{"compound": "Co₃Ga", "space_group": "I4/mmm, No. 139", "method": "MGGAC", "magnetic moment [μB/atom]": 1.15}
{"compound": "Co₂TeO₃Cl₂", "space_group": "P2₁/m, No. 11", "system": "2D slab, 2 layers", "method": "HISS", "magnetic moment [μB/atom]": 0.75}
{"compound": "CrRh2", "system": "(10-10) film, about 12 Å thick", "method": "PBEsol", "magnetic moment [μB/atom]": 0.24}
{"compound": "Ti₂TaVO₈", "space_group": "Imm2, No. 44", "method": "r2SCAN", "magnetic moment [μB/atom]": 0.17}
{"compound": "Gadox (Gd₂O₂S)", "system": "(101̄1)-oriented surface, 5.9 Å film", "method": "HSE06", "magnetic moment [μB/atom]": 2.80}
{"compound": "(010) CoIn₂ surface", "space_group": "Fddd, No. 70", "system": "7.0 Å film", "method": "HSE06", "magnetic moment [μB/atom]": 0.53}
{"compound": "RbCo₃O₆", "system": "(010)-oriented film, about 13 Å thick (on the ordered crystal's own axes), with Ir for the outermost Co", "method": "HSE12", "magnetic moment [μB/atom]": 0.20}
{"compound": "(0001) CrIr₃ surface", "space_group": "P6₃/mmc, No. 194", "system": "4.3 Å film", "method": "vdW-DF-C09", "magnetic moment [μB/atom]": 0.47}